Crystal & Symmetry & System & Method & Remark & Result \\
\hline
strontium niobium oxide (SrNbO3) & No. 127 & - & DFT-PBEsol & - & DOS within ~0.2 eV of E_F 0.242 states/eV per atom; relative energy E_rel (reference: I4/mcm structure) -4.19 meV per atom \\
yttrium lanthanum silicide (YLaSi2) & No. 26 & - & DFT-r2SCAN & - & DOS within ~0.2 eV of E_F 0.614 states/eV per atom \\
intermetallic Ca3In2Al & No. 65 & on the lattice of Ca3In2Sn & DFT (LDA) & - & DOS within ~0.2 eV of E_F 0.484 states/eV per atom \\
intermetallic LaCoSn5 & No. 123 & - & WC & - & DOS within ~0.2 eV of E_F 0.588 states/eV per atom \\
YScIrZn & F-43m & - & r2SCAN-L & - & DOS within ~0.2 eV of E_F 0.564 states/eV per atom; Fermi-surface average of v_F 5.431 10⁵ m/s \\
ordered ScAl0.5Ga0.5 & No. 123 & - & DFT-r2SCAN & - & DOS within ~0.2 eV of E_F 0.392 states/eV per atom; Fermi-surface average of v_F 4.301 10⁵ m/s; ħω_p (directional average) 3.756 eV; in-plane Drude plasma frequency 3.737 eV; intraband plasma energy for polarisation parallel to the c axis 3.792 eV; directionally averaged resistivity–mean free path product 18.95 10⁻¹⁶ Ω m² \\
intermetallic NiIn4Cu2 & No. 139 & - & DFT-r2SCAN & - & DOS within ~0.2 eV of E_F 0.271 states/eV per atom \\
intermetallic W2RuNi & No. 25 & -1% uniaxial strain along [001] & r2SCAN-L & doubtful: the average over energy may be far from the value at the Fermi level itself, and can even change the other way & DOS within ~0.2 eV of E_F 0.918 states/eV per atom \\